Calculated properties

aqueous cleavage of the Si-O bond of SiF3-OAl(OH)3⁻ (a cluster model of a silicate of Al) by acid hydrolysis with H3O⁺, 3 additional explicit water molecules, 1 M etchant, associative mechanism
functional: ωB97M-V/SMD//B3LYP-D4
remark: this method missed its lab check; includes the metal's uptake of water; the metal may hold too few waters; forms with a further bridge, which can be much lower, were left out
Eel(reactant complex) − Eel(separated reactants): -88.6 kJ/mol
electronic energy of TS1 (Si–O bond formation and H transfer) relative to the separated reactants: -49.9 kJ/mol
electronic energy of the first intermediate (adduct) relative to the separated reactants: -104.0 kJ/mol
electronic energy ΔE of the second TS (transfer of H) measured from the separated reactants: -56.1 kJ/mol
INT2 (adduct) electronic energy relative to infinitely separated reactants: -80.7 kJ/mol
electronic energy of TS3 (Si-O bond cleavage) relative to the separated reactants: -45.8 kJ/mol

Si–N bond-breaking reaction of Si(NH2)F2-NHSiH3 (a cluster representing silicon nitride) with F⁻ and NH4⁺ in water, 3 more waters included explicitly, 1 mol dm⁻³ etchant with its components already associated, proceeds associatively
functional: ωB97M-V/SMD//B3LYP-D4
remark: this method missed its lab check
Eel(reactant complex) − Eel(separated reactants): -40.5 kJ/mol
electronic energy of the first intermediate (adduct) relative to the separated reactants: -81.6 kJ/mol
electronic energy ΔE of the second TS (transfer of H) measured from the separated reactants: -53.6 kJ/mol
INT2 (adduct) electronic energy relative to infinitely separated reactants: -83.7 kJ/mol
third-transition-state electronic energy relative to separated reactants, Si-O bond making with H transfer: -57.2 kJ/mol
Eel(INT3, adduct) − Eel(separated reactants): -109.9 kJ/mol

aqueous In(OH)2(H2O)-PH2 + HF reaction (In–P cleavage, InP cluster model), 1 explicit waters added, 1 mol/L etchant, incoming group attaches to the metal first
functional: ωB97M-V/SMD//B3LYP-D4
remark: this method missed its lab check; includes the metal's uptake of water; the metal may hold too few waters
Eel(reactant complex) − Eel(separated reactants): -67.9 kJ/mol
ΔE_TS1 for H transfer vs. separated reactants: 26.2 kJ/mol
electronic energy of the first intermediate relative to the separated reactants (with the bond whole and no new group other than water on the metal): -20.1 kJ/mol
ΔEel(TS2, In–F formation) vs. separated reactants: 3.4 kJ/mol
second-intermediate electronic energy (bond not yet cleaved, incoming non-water group coordinated to the metal, zero at infinitely separated reactants): -33.3 kJ/mol
electronic energy of TS3 (In-P bond cleavage) relative to the separated reactants: -29.0 kJ/mol

the aqueous cleavage of the Si-N bond of SiF3-NHCH3 (a cluster model of SiCN) by acid hydrolysis with H3O⁺, 3 further explicit waters, etchant at 1 mol/L, associative path
functional: ωB97M-V/SMD//B3LYP-D4
remark: this method missed its lab check; probably too high, as the hydronium must stay beside the bond
Eel(reactant complex) − Eel(separated reactants): -22.6 kJ/mol
electronic energy of the first saddle point (Si–O bond formation) measured from the separated reactants: -18.4 kJ/mol
electronic energy of the first intermediate (adduct) relative to the separated reactants: -93.7 kJ/mol
electronic energy ΔE of the second TS (transfer of H) measured from the separated reactants: -89.1 kJ/mol
INT2 (adduct) electronic energy relative to infinitely separated reactants: -114.2 kJ/mol
ΔE‡_elec (separated reactants → TS3, Si–N bond rupture with H transfer): -45.1 kJ/mol